Simulation summary

| Formula | Symmetry | Method | Result |
|---|---|---|---|
| Rb2Sr2Au3Bi | R-3m | HSE06 with spin-orbit coupling | Eg(HSE06) − Eg(HSE06+SOC) 0.00 eV |
| K7P3 | No. 11 | HSE06 with spin-orbit coupling | Eg(HSE06) − Eg(HSE06+SOC) 0.00 eV |
| AgBiI | No. 164 | HSE06 with spin-orbit coupling | Eg(HSE06) − Eg(HSE06+SOC) 0.00 eV; Eg (HSE06, no SOC) 0.00 eV |
| InGeTe | R-3m | HSE06 with spin-orbit coupling | Eg(HSE06) − Eg(HSE06+SOC) 0.00 eV; Eg (HSE06, no SOC) 0.00 eV |
| AgAuSe | No. 12 | HSE06 with spin-orbit coupling | Eg(HSE06) − Eg(HSE06+SOC) 0.00 eV |